[DFT-r2SCAN] orthorhombic Y₂FeNi₉ in Cmmm: V_zz at the Y nucleus = 6.85 ×10²¹ V/m², yttrium electric field gradient (EFG) asymmetry parameter = 0.13, V_zz at the Fe nucleus = 5.73 ×10²¹ V/m², iron electric field gradient (EFG) asymmetry parameter = 0.34
[DFT-r2SCAN] orthorhombic Y₂GaSi₂ in Immm: Bader volume averaged over Y sites = 16.2 Å^3, Bader volume averaged over Ga sites = 21.6 Å^3, Bader volume averaged over Si sites = 24.2 Å^3
[r2SCAN shifted to the HSE06 gap] rhombohedral RbSb(AsO₄)₂ in R-3: refractive index in the long-wavelength limit = 1.69, ε_∞ = 2.86, refractive index at a wavelength of 589 nm = 1.71, long-wavelength birefringence = 0.048, Δn at 589 nm = 0.053, Abbe's number = 41
[DFT-r2SCAN] La5Sc4In4 in I4/m: atomic volume = 31.0 A^3/atom